Simulation summary

formula  space group  functional  result  measured
C12H16N2O4  P-1  r2SCAN+rVV10  volume 8 Å³/atom  -
C11H10O3  P21  r2SCAN+rVV10  distance to the next valence band 0.21 eV  -
MoO3 (molybdenum trioxide)  Pc  r2SCAN+rVV10 shifted to the HSE06 gap  refractive index at long wavelengths 2.42; electronic permittivity 5.85; refractive index at 589 nm 2.55; birefringence at long wavelengths 0.279; birefringence at 589 nm 0.360; onset of direct absorption at 1 per μm 3.20 eV  MoO3 (Pnma): refractive index = 2.3, electronic permittivity = 5.31
Li3Rh2IrO6  C2/m  r2SCAN shifted to the HSE06 gap  onset of direct absorption at 1 per μm 3.00 eV; calculated onset above band gap 0.04 eV; onset of direct absorption at 10 per μm 3.37 eV; direct absorption at 589 nm 0.00 per μm; efficiency of an ideal solar cell 0.5 μm thick by direct absorption 4.5 %  -